Computed values

crystal, symmetry, case, functional, remark, result
La2NiInC, P4/mmm, -, PET-OMat-S (machine-learned potential), -, lowest q = 0 optical phonon frequency ν_opt (minus sign if imaginary) 43.56 cm-1
In2Al2N3As, Pm, (001) in-plane biaxial strain of -1%, PET-MAD-S 1.6 (machine-learned potential), -, lowest q = 0 optical phonon frequency ν_opt (minus sign if imaginary) 66.24 cm-1
Ag4Hg, Immm, -, BEEF-vdW, -, lowest q = 0 optical phonon frequency ν_opt (minus sign if imaginary) 40.49 cm-1
Pb2IrRhN2, Pmmm, -, r2SCAN meta-GGA, -, lowest q = 0 optical phonon frequency ν_opt (minus sign if imaginary) -36.09 cm-1
InGaS2Se, Cmc2_1, -, DFT-LDA, -, lowest q = 0 optical phonon frequency ν_opt (minus sign if imaginary) 36.34 cm-1
GeZr3C3Sn, Amm2, -, r2SCAN meta-GGA, -, lowest q = 0 optical phonon frequency ν_opt (minus sign if imaginary) 50.82 cm-1
Co2NiCu3Sn6, R-3, pressurized to 12 GPa, PET-OMAD-S (machine-learned potential), -, lowest q = 0 optical phonon frequency ν_opt (minus sign if imaginary) 81.18 cm-1
BaLaTe2, R-3m, (0001) in-plane biaxial strain of +1%, HSE06 hybrid DFT, -, lowest q = 0 optical phonon frequency ν_opt (minus sign if imaginary) 82.61 cm-1
ZrSnPtSe6, Cm, -, r²SCAN+D3(BJ), -, lowest q = 0 optical phonon frequency ν_opt (minus sign if imaginary) 52.40 cm-1
Sr4Au4As3P, Imm2, -, DFT (PBEsol), -, lowest q = 0 optical phonon frequency ν_opt (minus sign if imaginary) 17.93 cm-1
In4AlAs4Sb, R3m, -, DFT (PBEsol), -, lowest q = 0 optical phonon frequency ν_opt (minus sign if imaginary) 27.04 cm-1; mean κ_lat (T = 300 K) 8.819 W m-1 K-1; 300 K lattice thermal conductivity (LTC) transverse to the c axis 10.28 W m-1 K-1; directionally averaged lattice thermal conductivity at 300 K without isotope scattering 8.835 W m-1 K-1
CsAgS, P-6m2, -, DFT (PBEsol), -, lowest q = 0 optical phonon frequency ν_opt (minus sign if imaginary) 66.65 cm-1
La2Ni2O3N, Fmmm, -, r2SCAN meta-GGA, -, lowest q = 0 optical phonon frequency ν_opt (minus sign if imaginary) -102.9 cm-1
Ca2Sn3, Immm, -, MACE-MPA-0 (machine-learned potential), -, lowest q = 0 optical phonon frequency ν_opt (minus sign if imaginary) 60.18 cm-1
ZnPb3S4, C2/m, -, HSE06 hybrid DFT, doubtful: it relaxed to a cell whose proportions differ from the given one's by over 8%, lowest q = 0 optical phonon frequency ν_opt (minus sign if imaginary) -56.19 cm-1
CsAg2RhF6, R-3, -0.8% strain applied along the [11-20] axis, r2SCAN meta-GGA, -, lowest q = 0 optical phonon frequency ν_opt (minus sign if imaginary) 41.10 cm-1; ε_∞ (isotropic average) 2.909; orientationally averaged refractive index in the long-wavelength limit 1.706